Calculated properties

1T-chromium ditelluride (space group P3̄m1), V_Te⁰, Cr-rich environment, 27 atoms per supercell by DFT (r2SCAN) (remark: doubtful: it includes the strain energy of another functional's geometry) → defect formation enthalpy ΔHf 1.0 eV
CaGeO₅Ti (space group C2/c), Ta_Ti, 1 in every 4 substituted by SOGGA11 (remark: doubtful: it includes the strain energy of another functional's geometry) → substitution energy 0.6 eV
Sc₂Y₃ (space group R3̄m), V_Y⁰ (next to 3 Sc and 9 Y), 35 atoms per supercell by r²SCAN+SOC → mean density of states in a window of roughly ±0.4 eV centred on EF 1.655 states/eV per atom
Ta3Cu2 (space group I4/mmm), neutral Ta vacancy (14-fold site), 25-atom cell by DFT (r2SCAN) → mean density of states in a window of roughly ±0.4 eV centred on EF 0.566 states/eV per atom